Calculated properties

compound & space group & system & functional & figure of merit zT at 900 K and optimal electron doping, with κ_l scaled from its 300 K value \\
\hline
LaNa₆Sb₃ & R3̄m, rhombohedral & - & derived from AMSET without the carriers' screening of phonons (r2SCAN's bands fitted to HSE06's, with spin-orbit coupling), and from the phonons' Boltzmann equation (r2SCAN) & 1.02 \\
β′-molybdenum(VI) oxide & - & temperature: 300 & derived from AMSET without the carriers' screening of phonons (r2SCAN's bands fitted to HSE06's, with spin-orbit coupling), and from the phonons' Boltzmann equation (r2SCAN) & 0.28 \\
CuOTl & I4/m, tetragonal & - & derived from AMSET without the carriers' screening of phonons (r2SCAN's bands fitted to HSE06's, with spin-orbit coupling), and from the phonons' Boltzmann equation (r2SCAN+U) & 1.03 \\